First-principles data

[DFT-r2SCAN] MnScLi2Se4 (P2/m, No. 10): ΔEf = -1.41 eV/atom
[LAK] PtScAs (F-43m, No. 216): ΔEf = -1.20 eV/atom
[MS0] MgGeO3 (R32, No. 155): ΔEf = -2.27 eV/atom [lab value: MgGeO3 (phase not stated): formation enthalpy -1208.3 kJ/mol (298 K)]
[r2SCAN+D3(BJ)-ATM] AuLi3 (Fm-3m, No. 225): ΔEf = -0.41 eV/atom
[vdW-DF3-opt2] Ta6CN2 (P312, No. 149): ΔEf = -0.93 eV/atom
[DFT-PBEsol] AlBP2 (Pmc21, No. 26): ΔEf = -0.30 eV/atom
[r2SCAN+SOC] HgTl2SiSe4 (I-42m, No. 121) (remark: doubtful: it includes the strain energy of another functional's geometry): ΔEf = -0.33 eV/atom
[DFT-r2SCAN] CoTaO3 (R-3): ΔEf = -2.19 eV/atom
[DFT-PBEsol] PdTa2Sb3 (P-4m2, No. 115): ΔEf = -0.16 eV/atom
[DFT-PBEsol] ZnIrFeTi (F-43m, No. 216): ΔEf = -0.42 eV/atom
[DFT-r2SCAN] SnAg2Ni2Sb (P4mm, No. 99): ΔEf = 0.08 eV/atom
[r2SCAN+D3(BJ)-ATM] ZnHfO3 (R-3): ΔEf = -2.84 eV/atom
[DFT (LDA)] CoPtGe (F-43m): ΔEf = -0.09 eV/atom
[RPA@r2SCAN] MgK2ZnH4F2 (I4/mmm): ΔEf = -1.21 eV/atom
[DFT-r2SCAN] AlCuAg2 (Imm2, No. 44): ΔEf = -0.03 eV/atom
[DFT-PBEsol] Zn3MgTe4 (R3m, No. 160): ΔEf = -0.49 eV/atom
[DFT-r2SCAN] Mg4CsP3 (P4/mmm, No. 123): ΔEf = -0.81 eV/atom
[rev-vdW-DF2] Ge3Si11 (R3m, No. 160): ΔEf = 0.02 eV/atom
[MACE-MPA-0 (machine-learned potential)] CoIr5 (P4/mmm): ΔEf = 0.02 eV/atom
[rMS-RPBEl] Pt3Cu2 (P-3m1, No. 164) (remark: doubtful: it includes the strain energy of another functional's geometry): ΔEf = 0.16 eV/atom
[r2SCAN+SOC] VCuLi2S3Se (Cm, No. 8): ΔEf = -1.06 eV/atom
[DFT (LDA)] Sn2Au2CuAg3 (Amm2, No. 38) (remark: doubtful: it includes the strain energy of another functional's geometry): ΔEf = 0.00 eV/atom
[PET-OMat-S (machine-learned potential)] CoPdNi2 (R3m): ΔEf = 0.05 eV/atom
[DFT-HSE06] Cd2Sb2O7 (C2/m, No. 12): ΔEf = -1.23 eV/atom